Relaxed structures from a DFT study of an O vacancy near the interface of amorphous Al2O3 on ZnO(11-20)

They can include metastable forms and reference structures, such as a clean host or a free molecule. Learned potentials proposed many of the starting structures, and made any amorphous part.

A reaction's end (Al50H2O138Zn64, charge +2), relaxed in r2SCAN:
254
Lattice="11.2082 0 0 0 10.4233 0 0 0 24.4161" pbc="T T T"
Zn 7.532 2.709 0.254
O 3.938 7.171 0.516
O 9.659 1.754 0.587
Zn 3.818 5.174 0.628
O 7.564 10.064 0.609
Zn 9.549 10.218 0.574
O 7.551 4.608 0.719
Zn 1.861 2.63 0.796
O 1.862 4.626 0.766
O 9.462 7.284 0.837
Zn 1.989 7.922 0.769
Zn 7.631 7.942 0.831
O 1.998 9.825 0.777
Zn 3.74 0.087 0.934
O 3.779 2.093 0.862
Zn 9.304 5.257 0.937
O 6.709 2.086 2.21
Zn 6.718 0.135 2.304
Zn 10.33 2.535 2.251
O 4.721 4.658 2.299
Zn 6.629 5.207 2.259
Zn 4.818 7.804 2.252
O 4.875 9.794 2.328
O 10.383 9.77 2.317
Zn 1.027 10.406 2.316
O 1.02 1.968 2.383
Zn 4.874 2.695 2.406
O 10.4 4.526 2.378
O 1.118 7.185 2.427
O 6.673 7.203 2.361
Zn 10.474 7.815 2.42
Zn 1.028 5.235 2.469
O 9.457 1.966 3.933
Zn 7.596 2.626 3.86
O 7.57 4.594 3.938
O 3.901 7.203 3.908
O 7.608 9.787 3.903
Zn 3.892 10.407 3.922
Zn 9.466 10.416 3.897
O 3.888 1.966 3.955
Zn 2.012 2.57 3.963
O 2.011 4.546 4.01
Zn 3.858 5.229 3.957
Zn 9.442 5.167 3.987
O 9.473 7.145 3.989
Zn 2.041 7.838 4.01
Zn 7.611 7.8 3.963
O 2.022 9.806 3.954
O 6.692 1.95 5.534
Zn 10.411 2.582 5.526
Zn 6.668 5.192 5.549
Zn 4.821 7.783 5.545
O 10.419 9.74 5.512
O 4.835 9.759 5.525
Zn 1.066 10.395 5.542
Zn 6.684 10.396 5.507
O 1.063 1.945 5.589
Zn 4.824 2.59 5.558
O 4.801 4.564 5.57
O 10.412 4.551 5.604
Zn 1.072 5.175 5.609
O 1.089 7.15 5.61
O 6.689 7.168 5.602
Zn 10.428 7.758 5.573
Zn 9.447 10.408 7.028
Zn 7.619 2.578 7.134
O 2.014 9.723 7.145
Zn 3.859 10.389 7.083
O 3.881 1.941 7.18
O 9.484 1.931 7.185
Zn 2.014 2.578 7.171
O 2.012 4.545 7.235
O 7.617 4.545 7.173
Zn 9.495 5.136 7.23
Zn 3.886 5.16 7.197
O 3.905 7.134 7.182
O 9.502 7.129 7.215
Zn 2.037 7.742 7.211
Zn 7.632 7.739 7.203
O 7.629 9.727 7.165
O 4.79 9.729 8.674
O 10.506 9.753 8.668
Zn 6.588 10.361 8.651
O 1.093 1.916 8.822
O 6.723 1.861 8.789
Zn 4.85 2.531 8.775
Zn 10.417 2.481 8.806
O 4.841 4.5 8.813
Zn 6.691 5.165 8.777
Zn 10.433 7.705 8.81
Zn 4.828 7.761 8.804
Zn 1.237 10.385 8.777
O 10.418 4.455 8.865
Zn 1.077 5.124 8.854
O 1.087 7.12 8.857
O 6.724 7.158 8.886
H 10.081 10.301 9.347
H 7.911 9.536 10.222
O 7.655 4.438 10.328
O 9.482 1.586 10.442
O 3.976 1.897 10.428
Zn 2.119 2.54 10.362
Zn 7.67 2.473 10.368
Zn 3.91 5.078 10.438
O 3.924 7.032 10.389
O 9.521 7.098 10.421
Zn 2.107 7.723 10.411
O 2.056 9.697 10.394
Zn 3.945 10.323 10.398
O 2.021 4.512 10.474
Zn 9.507 5.092 10.495
Zn 7.633 7.739 10.496
Zn 9.021 10.229 11.292
O 5.289 9.431 11.408
Zn 10.558 2.367 11.906
O 1.232 1.789 12.003
Zn 6.805 5.072 12.005
Zn 10.518 7.584 12.046
Zn 4.877 7.681 12.021
O 6.791 1.793 12.082
Zn 4.872 2.462 12.097
O 10.535 4.329 12.055
O 4.909 4.487 12.113
Zn 1.206 10.215 12.105
Zn 1.149 5.139 12.178
O 6.803 7.048 12.216
O 1.253 7.176 12.203
O 10.538 9.553 12.322
Zn 6.381 10.289 12.623
O 8.044 4.151 13.128
O 8.085 9.332 13.101
O 9.298 6.523 13.184
O 2.743 9.432 13.199
O 9.34 1.547 13.387
O 3.621 1.669 13.419
Al 2.072 2.504 13.447
Al 7.794 2.473 13.429
O 2.469 4.232 13.353
O 3.776 6.795 13.398
Al 9.708 4.828 13.647
Al 4.022 5.045 13.62
Al 7.921 7.562 13.562
Al 2.305 7.767 13.563
Al 9.605 9.902 14.05
Al 3.724 0.094 14.201
O 0.63 2.872 14.356
O 0.219 5.555 14.361
O 5.455 10.171 14.397
O 11.146 0.268 14.642
O 6.777 2.044 14.789
Al 10.428 1.964 14.835
O 4.921 4.25 14.899
O 9.798 8.319 14.939
O 1.308 8.14 15.042
O 9.554 3.692 15.071
Al 11.06 7.082 15.172
O 7.438 7.291 15.236
Al 1.319 4.351 15.334
Al 6.787 0.35 15.421
O 8.548 0.065 15.509
O 2.631 0.284 15.646
O 2.768 5.567 15.704
Al 1.038 9.848 15.727
Al 6.134 3.244 15.926
O 2.478 3.02 15.985
Al 3.775 4.173 16.331
O 4.92 7.752 16.319
O 6.881 4.851 16.37
Al 6.266 6.538 16.423
Al 8.796 7.643 16.462
O 10.2 1.837 16.607
O 10.261 6.613 16.673
Al 10.043 3.591 16.781
Al 3.184 1.576 16.944
O 4.691 2.683 16.936
O 0.386 4.415 16.881
Al 3.446 6.77 16.998
O 6.315 0.022 17.056
Al 9.512 0.212 17.105
O 0.022 9.813 17.216
O 7.256 2.609 17.298
O 4.594 5.422 17.487
O 1.751 6.865 17.732
O 7.39 6.993 17.743
O 8.922 8.929 17.709
Al 5.027 9.12 17.683
O 3.918 0.069 17.873
Al 7.474 4.266 17.908
Al 0.207 5.94 18.003
O 9.202 4.373 18.142
Al 7.001 1.181 18.277
O 2.147 1.607 18.462
O 3.924 7.885 18.478
O 8.68 0.771 18.634
Al 11.104 9.047 18.849
O 2.825 4.175 18.874
Al 7.695 8.318 18.886
Al 1.342 3.082 19.129
Al 4.544 4.543 19.067
O 10.71 7.318 19.133
Al 2.824 0.152 19.245
O 6.308 4.179 19.23
Al 2.379 7.672 19.187
O 6.186 9.227 19.173
O 1.64 9.252 19.338
O 10.888 2.397 19.399
O 0.401 4.759 19.395
Al 9.99 3.959 19.763
O 6.278 1.511 19.95
Al 9.696 1.277 20.111
O 10.391 9.962 20.191
O 8.646 2.799 20.309
O 2.193 6.639 20.508
O 8.174 7.782 20.483
Al 5.717 10.309 20.519
Al 6.982 3.149 20.574
Al 2.373 4.82 20.715
Al 9.807 6.981 20.653
O 3.919 10.328 20.689
O 4.233 4.751 20.804
O 1.805 3.066 20.888
O 9.485 5.25 20.9
O 6.888 4.416 21.822
O 11.048 7.651 21.772
O 6.667 9.68 21.863
O 1.382 0.187 22.03
O 10.133 1.18 21.979
Al 10.885 9.932 21.96
Al 5.302 5.11 22.146
O 5.463 6.871 22.142
Al 7.112 7.81 22.122
Al 1.653 1.99 22.221
Al 1.609 7.103 22.166
O 1.859 5.282 22.396
Al 3.128 10.127 22.373
Al 8.667 4.959 22.509
O 2.931 8.287 22.547
O 3.3 1.592 22.748
O 8.493 6.811 22.763
O 8.777 3.308 23.096
Al 10.112 2.279 23.373
Al 4.582 7.937 23.416
O 10.167 9.23 23.443
O 0.667 2.794 23.501
O 4.634 4.186 23.523
O 6.129 1.587 23.639
O 10.297 5.324 23.593
Al 10.228 7.374 23.558
O 4.524 9.821 23.582
Al 6.368 10.174 23.63
Al 4.559 2.41 23.692
Al 0.841 5.076 23.782
O 6.397 8.256 23.818
O 0.868 6.988 23.926

A reaction's end (Al50H2O138Zn64, charge +2), relaxed in r2SCAN:
254
Lattice="11.2082 0 0 0 10.4233 0 0 0 24.4161" pbc="T T T"
Zn 7.542 2.716 0.247
O 3.947 7.176 0.517
O 9.677 1.755 0.586
Zn 3.827 5.179 0.623
O 7.577 10.07 0.605
Zn 9.565 10.22 0.59
O 7.562 4.617 0.709
Zn 1.87 2.633 0.793
O 1.872 4.63 0.764
O 9.475 7.291 0.843
Zn 1.998 7.926 0.772
Zn 7.643 7.948 0.831
O 2.005 9.828 0.794
Zn 3.747 0.093 0.932
O 3.788 2.099 0.857
Zn 9.315 5.263 0.939
O 6.716 2.096 2.201
Zn 6.636 5.214 2.247
Zn 6.726 0.145 2.293
Zn 10.34 2.536 2.252
O 4.728 4.665 2.295
Zn 4.825 7.813 2.251
O 4.88 9.803 2.332
O 10.386 9.781 2.348
Zn 1.032 10.412 2.329
O 1.031 1.974 2.383
Zn 4.88 2.701 2.402
O 10.409 4.53 2.378
O 1.125 7.19 2.431
O 6.679 7.209 2.359
Zn 10.482 7.825 2.429
Zn 1.036 5.24 2.466
Zn 7.606 2.637 3.848
O 9.461 1.97 3.93
O 7.579 4.605 3.927
O 3.906 7.215 3.908
O 7.616 9.787 3.883
Zn 3.891 10.415 3.923
Zn 9.474 10.419 3.946
O 3.896 1.974 3.951
Zn 2.019 2.579 3.963
O 2.02 4.556 4.009
Zn 3.865 5.24 3.952
Zn 9.453 5.176 3.986
O 9.482 7.155 3.998
Zn 2.042 7.843 4.017
Zn 7.619 7.802 3.96
O 2.019 9.813 3.976
O 6.7 1.957 5.523
Zn 10.415 2.575 5.526
Zn 6.673 5.211 5.531
Zn 4.824 7.801 5.544
O 4.835 9.78 5.535
Zn 6.698 10.403 5.471
O 1.071 1.952 5.585
Zn 4.832 2.598 5.553
O 10.417 4.548 5.598
O 4.81 4.574 5.566
Zn 1.072 5.18 5.605
O 1.085 7.156 5.613
O 6.691 7.186 5.604
Zn 10.427 7.785 5.585
O 10.389 9.765 5.59
Zn 1.038 10.402 5.55
Zn 7.658 2.594 7.1
O 7.633 4.556 7.146
O 7.638 9.746 7.143
Zn 3.788 10.393 7.062
O 3.888 1.944 7.172
O 9.502 1.929 7.184
Zn 2.016 2.575 7.174
O 2.016 4.545 7.228
Zn 3.879 5.177 7.179
Zn 9.508 5.164 7.216
O 3.903 7.149 7.178
O 9.498 7.144 7.221
Zn 2.03 7.751 7.215
Zn 7.636 7.76 7.208
O 1.959 9.729 7.169
Zn 9.504 10.383 7.22
Zn 6.452 0.076 8.416
O 4.747 9.732 8.648
Zn 6.675 5.119 8.732
O 1.11 1.906 8.822
O 6.719 1.937 8.769
Zn 10.455 2.534 8.77
Zn 4.819 2.561 8.776
O 4.818 4.521 8.81
O 10.443 4.501 8.841
Zn 10.453 7.737 8.801
Zn 4.83 7.765 8.802
Zn 1.126 10.353 8.802
Zn 1.107 5.139 8.855
O 1.106 7.124 8.869
O 6.717 7.133 8.875
O 10.415 9.727 8.887
H 7.713 9.652 10.038
O 7.65 4.501 10.338
O 9.537 1.812 10.422
O 3.982 1.893 10.427
Zn 2.119 2.531 10.372
Zn 7.666 2.494 10.38
Zn 3.91 5.098 10.45
O 3.937 7.054 10.402
O 9.545 7.075 10.425
Zn 2.11 7.741 10.422
H 7.023 9.582 10.399
O 2.067 9.714 10.403
Zn 3.958 10.323 10.394
O 2.031 4.509 10.48
Zn 9.557 5.039 10.5
Zn 7.635 7.253 10.54
Zn 9.939 10.355 10.63
O 5.357 9.451 11.381
O 1.255 1.793 12.029
Zn 10.584 2.408 11.987
Zn 4.888 7.713 12.03
O 6.791 1.804 12.073
Zn 4.875 2.434 12.102
O 10.564 4.359 12.078
O 4.888 4.464 12.117
Zn 6.775 4.989 12.072
Zn 10.507 7.591 12.067
Zn 1.175 5.153 12.184
O 1.26 7.185 12.215
Zn 1.294 10.224 12.159
O 6.768 6.977 12.276
O 10.588 9.572 12.253
Zn 6.485 10.272 12.623
O 8.08 4.118 13.128
O 8.08 9.271 13.134
O 9.29 6.511 13.181
O 2.805 9.412 13.2
O 9.358 1.538 13.403
O 3.634 1.66 13.43
Al 7.809 2.443 13.423
O 2.469 4.237 13.378
O 3.794 6.79 13.395
Al 2.091 2.503 13.489
Al 4.027 5.042 13.632
Al 7.921 7.551 13.589
Al 2.326 7.758 13.571
Al 9.725 4.833 13.67
Al 9.589 9.921 13.972
Al 3.762 0.087 14.212
O 0.625 2.876 14.359
O 0.231 5.568 14.375
O 5.485 10.161 14.387
O 11.162 0.257 14.61
O 6.79 2.035 14.789
Al 10.434 1.951 14.847
O 4.941 4.246 14.899
O 9.828 8.329 14.917
O 1.338 8.145 15.045
O 9.569 3.698 15.092
Al 11.082 7.099 15.178
Al 1.332 4.36 15.331
O 7.46 7.269 15.263
Al 6.812 0.336 15.416
O 8.573 0.072 15.501
O 2.643 0.283 15.639
O 2.789 5.568 15.706
Al 1.042 9.85 15.717
Al 6.155 3.236 15.929
O 2.499 3.015 15.953
Al 3.793 4.171 16.331
O 4.941 7.752 16.322
O 6.897 4.841 16.372
Al 6.28 6.526 16.446
Al 8.818 7.644 16.457
O 10.23 1.83 16.616
O 10.287 6.624 16.677
Al 10.07 3.585 16.792
Al 3.199 1.573 16.935
O 4.703 2.682 16.936
O 0.414 4.412 16.89
Al 3.466 6.774 17
O 6.334 0.019 17.052
Al 9.525 0.204 17.096
O 0.035 9.807 17.21
O 7.274 2.606 17.302
O 4.619 5.426 17.484
O 1.772 6.868 17.733
O 8.927 8.926 17.703
Al 5.047 9.12 17.681
O 7.405 6.974 17.766
O 3.935 0.069 17.865
Al 7.496 4.264 17.91
Al 0.228 5.944 18.006
O 9.225 4.373 18.147
Al 7.021 1.175 18.276
O 2.162 1.609 18.451
O 3.944 7.887 18.48
O 8.701 0.768 18.632
Al 11.124 9.051 18.849
O 2.845 4.175 18.858
Al 7.71 8.312 18.888
Al 1.361 3.084 19.122
Al 4.562 4.544 19.065
O 10.729 7.322 19.135
Al 2.843 0.156 19.238
O 6.325 4.178 19.23
Al 2.399 7.678 19.187
O 6.204 9.23 19.173
O 1.659 9.258 19.333
O 10.907 2.403 19.398
O 0.426 4.766 19.405
Al 10.01 3.963 19.769
O 6.298 1.511 19.949
Al 9.714 1.279 20.108
O 10.411 9.964 20.19
O 8.666 2.802 20.309
O 2.207 6.647 20.508
O 8.192 7.789 20.489
Al 5.734 10.311 20.517
Al 7 3.149 20.573
Al 2.379 4.826 20.707
Al 9.824 6.988 20.655
O 3.935 10.332 20.684
O 4.242 4.758 20.798
O 1.828 3.067 20.88
O 9.502 5.255 20.905
O 6.9 4.418 21.821
O 11.06 7.664 21.775
O 6.678 9.682 21.864
O 1.396 0.19 22.03
O 10.147 1.18 21.977
Al 10.899 9.932 21.962
Al 5.314 5.113 22.14
O 5.477 6.874 22.142
Al 7.125 7.814 22.125
Al 1.667 1.994 22.215
Al 1.621 7.108 22.166
O 1.865 5.285 22.39
Al 3.143 10.131 22.368
Al 8.68 4.964 22.512
O 2.944 8.292 22.546
O 3.314 1.595 22.743
O 8.505 6.816 22.769
O 8.792 3.311 23.096
Al 10.126 2.279 23.371
Al 4.594 7.941 23.416
O 0.68 2.798 23.494
O 4.644 4.191 23.519
O 10.184 9.237 23.453
O 6.14 1.592 23.636
O 10.308 5.33 23.596
Al 10.241 7.38 23.563
O 4.535 9.826 23.583
Al 6.379 10.179 23.628
Al 4.57 2.415 23.688
Al 0.851 5.079 23.779
O 6.406 8.261 23.82
O 0.882 6.992 23.926

A reaction's end (Al50H2O138Zn64, charge +2), relaxed in HSE06:
254
Lattice="11.2082 0 0 0 10.4233 0 0 0 24.4161" pbc="T T T"
Zn 7.562 2.695 0.233
O 3.964 7.158 0.502
O 9.659 1.744 0.572
Zn 3.849 5.153 0.611
O 7.574 10.037 0.595
Zn 9.563 10.207 0.579
O 1.876 4.628 0.747
O 7.582 4.586 0.721
O 3.792 2.079 0.838
Zn 1.868 2.616 0.773
O 9.485 7.285 0.822
Zn 2.018 7.917 0.767
Zn 7.644 7.921 0.813
O 2.026 9.813 0.811
Zn 3.77 0.071 0.919
Zn 9.332 5.249 0.911
O 6.716 2.07 2.224
Zn 10.349 2.519 2.243
Zn 4.843 7.797 2.245
Zn 6.734 0.122 2.291
O 4.739 4.643 2.292
Zn 6.652 5.184 2.253
O 4.883 9.787 2.342
O 10.4 9.77 2.334
Zn 1.049 10.402 2.338
O 1.042 1.968 2.379
Zn 4.88 2.674 2.391
O 10.415 4.519 2.365
O 1.134 7.174 2.42
O 6.695 7.188 2.35
Zn 10.491 7.813 2.411
Zn 1.044 5.22 2.459
O 9.478 1.955 3.928
Zn 7.618 2.615 3.86
O 7.592 4.587 3.94
Zn 3.88 5.219 3.95
O 3.922 7.198 3.907
O 7.628 9.776 3.896
Zn 3.912 10.398 3.948
Zn 9.493 10.4 3.941
O 3.907 1.96 3.963
Zn 2.028 2.565 3.963
O 2.03 4.546 4.006
Zn 9.467 5.159 3.98
O 9.499 7.143 3.989
Zn 2.055 7.826 4.003
Zn 7.633 7.788 3.953
O 2.039 9.797 3.986
O 6.712 1.95 5.545
Zn 10.431 2.557 5.529
Zn 6.687 5.184 5.547
Zn 4.847 7.788 5.532
Zn 6.718 10.397 5.497
O 1.093 1.939 5.595
Zn 4.842 2.578 5.567
O 10.432 4.535 5.597
O 4.817 4.559 5.575
Zn 1.089 5.168 5.608
O 1.109 7.149 5.615
O 6.708 7.164 5.601
Zn 10.444 7.767 5.578
O 4.852 9.768 5.577
O 10.434 9.75 5.579
Zn 1.091 10.386 5.578
Zn 7.659 2.578 7.134
O 7.665 9.727 7.144
O 3.918 1.933 7.215
O 9.509 1.916 7.185
Zn 2.039 2.559 7.181
O 2.035 4.534 7.234
O 7.631 4.547 7.179
Zn 9.515 5.136 7.215
Zn 3.897 5.164 7.191
O 3.922 7.148 7.18
O 9.52 7.12 7.216
Zn 7.66 7.742 7.197
Zn 2.047 7.763 7.209
O 2.033 9.745 7.215
Zn 3.887 10.378 7.151
Zn 9.533 10.364 7.198
Zn 6.667 10.415 8.598
O 1.116 1.917 8.829
O 6.736 1.9 8.812
Zn 10.439 2.505 8.791
Zn 4.87 2.578 8.795
O 4.844 4.545 8.837
Zn 1.097 5.135 8.843
Zn 6.713 5.167 8.781
Zn 4.851 7.733 8.777
Zn 10.48 7.732 8.79
O 4.869 9.741 8.8
Zn 1.076 10.361 8.804
O 10.443 4.482 8.852
O 1.135 7.119 8.861
O 6.747 7.168 8.9
O 10.425 9.712 8.863
H 7.845 9.536 10.24
Zn 3.811 0.027 10.34
O 9.5 1.764 10.416
Zn 7.667 2.5 10.418
Zn 2.095 2.59 10.367
O 7.653 4.474 10.353
O 3.959 7.088 10.418
O 9.588 7.072 10.432
Zn 2.108 7.735 10.424
O 2.036 9.708 10.405
O 3.98 1.966 10.465
O 2.027 4.557 10.488
Zn 3.913 5.107 10.47
Zn 9.533 5.069 10.492
Zn 7.751 7.703 10.478
Zn 9.536 10.213 10.54
H 5.751 9.359 10.672
O 5.251 9.506 11.484
Zn 10.536 2.373 11.943
O 1.222 1.803 12
Zn 6.804 5.067 12.034
O 6.77 1.836 12.142
O 10.541 4.34 12.076
Zn 4.904 7.579 12.059
Zn 10.503 7.625 12.079
Zn 1.205 10.229 12.127
Zn 4.862 2.532 12.167
O 4.895 4.551 12.165
Zn 1.146 5.161 12.21
O 6.803 7.067 12.225
O 1.262 7.215 12.235
O 10.512 9.614 12.197
Zn 6.525 10.355 12.689
O 8.054 4.152 13.137
O 9.284 6.52 13.206
O 8.062 9.288 13.158
O 2.794 9.458 13.187
O 2.472 4.218 13.335
O 9.339 1.533 13.427
O 3.605 1.676 13.435
Al 2.062 2.506 13.429
O 3.79 6.812 13.447
Al 7.813 2.489 13.486
Al 7.921 7.567 13.575
Al 2.342 7.806 13.562
Al 9.712 4.83 13.654
Al 3.981 5.052 13.715
Al 9.607 9.971 13.902
Al 3.725 0.121 14.238
O 0.253 5.541 14.345
O 0.653 2.863 14.38
O 5.462 10.193 14.398
O 11.168 0.279 14.595
Al 10.444 1.966 14.848
O 9.961 8.367 14.805
O 6.833 2.031 14.857
O 4.913 4.162 14.899
O 9.557 3.68 15.058
Al 11.171 7.079 15.129
O 1.392 8.156 15.056
O 7.544 7.364 15.312
Al 1.312 4.32 15.366
Al 6.8 0.332 15.453
O 8.556 10.396 15.509
O 2.815 5.534 15.642
O 2.612 0.289 15.664
Al 1.012 9.852 15.717
Al 6.178 3.248 15.985
O 2.458 3.019 16.071
Al 3.797 4.126 16.337
O 6.878 4.891 16.263
O 4.998 7.735 16.333
Al 9.003 7.836 16.264
Al 6.351 6.57 16.428
O 10.162 1.82 16.596
O 10.325 6.701 16.616
Al 9.958 3.576 16.795
O 4.708 2.643 16.949
O 0.315 4.416 16.854
Al 3.188 1.564 16.98
Al 3.475 6.731 16.983
O 6.324 0.098 17.095
Al 9.469 0.199 17.1
O 11.147 9.76 17.194
O 7.312 2.775 17.36
O 4.55 5.361 17.497
O 1.757 6.798 17.693
O 8.749 8.832 17.669
Al 5.03 9.112 17.694
O 3.917 0.047 17.865
Al 7.439 4.612 17.934
Al 0.184 5.917 17.979
O 7.237 6.63 17.988
O 9.201 4.462 18.143
Al 7.043 1.299 18.257
O 3.892 7.868 18.418
O 2.156 1.577 18.5
O 8.69 0.755 18.617
O 2.816 4.138 18.921
Al 7.631 8.124 18.878
Al 11.128 9.037 18.859
Al 4.528 4.521 19.09
O 10.709 7.316 19.11
Al 2.363 7.624 19.141
Al 2.844 0.117 19.248
Al 1.341 3.062 19.151
O 6.284 4.195 19.243
O 6.17 9.117 19.153
O 1.654 9.221 19.294
O 10.88 2.399 19.352
O 0.403 4.751 19.379
Al 9.989 3.963 19.736
O 6.306 1.495 19.929
Al 9.711 1.276 20.093
O 10.41 9.962 20.173
O 8.665 2.791 20.292
Al 7.001 3.155 20.532
O 2.195 6.626 20.487
O 8.188 7.748 20.488
Al 5.76 10.272 20.468
Al 9.826 6.972 20.646
Al 2.37 4.802 20.721
O 3.957 10.296 20.663
O 4.224 4.74 20.823
O 1.767 3.058 20.913
O 9.505 5.245 20.891
O 6.912 4.39 21.813
O 11.065 7.661 21.751
O 6.68 9.655 21.837
Al 10.903 9.921 21.944
O 1.415 0.149 21.998
O 10.165 1.171 21.954
Al 5.326 5.082 22.136
O 5.491 6.84 22.14
Al 1.63 7.111 22.14
Al 7.13 7.786 22.111
Al 1.668 1.947 22.217
Al 3.168 10.106 22.344
O 1.868 5.295 22.391
Al 8.695 4.948 22.491
O 2.967 8.272 22.523
O 3.327 1.562 22.717
O 8.517 6.796 22.759
O 8.828 3.309 23.086
Al 10.142 2.258 23.361
Al 4.607 7.917 23.398
O 10.184 9.232 23.428
O 0.696 2.701 23.514
O 4.662 4.156 23.513
Al 10.241 7.379 23.542
O 6.15 1.563 23.635
O 10.333 5.332 23.582
O 4.546 9.801 23.57
Al 6.388 10.154 23.605
Al 4.579 2.381 23.672
Al 0.871 5.141 23.788
O 6.417 8.242 23.794
O 0.889 7.018 23.904
